| compound | symmetry | system | theory | remark | result |
|---|---|---|---|---|---|
| strontium copper platinum oxide Sr3CuPtO6 | C2/c | indium substitutional on platinum (In(Pt)), 1 in 4 | r2SCAN+rVV10 | not the ground state | net spin magnetisation per cell 3 μB; max. atomic spin moment ms 0.585 μB |
| ordered Sc0.875Ga0.125N | C2/m | neutral scandium vacancy (V(Sc)) (site 4 of 4), 32-atom cell | DFT (PBEsol) | doubtful | net spin magnetisation per cell 0.245 μB; max. atomic spin moment ms 0.043 μB |
| K2TaNbO6 | Imm2 | neutral O vacancy (site 2 of 3), 30-atom cell | TM | doubtful: the moment doesn't fit the electron count, so bands are partly filled on this k-mesh | net spin magnetisation per cell 0.747 μB; max. atomic spin moment ms 0.130 μB |
| L21 HfCo2Sn | - | nickel substitutional on cobalt (Ni(Co)), 1 in 16 | HSE06 hybrid DFT | doubtful | net spin magnetisation per cell 17 μB |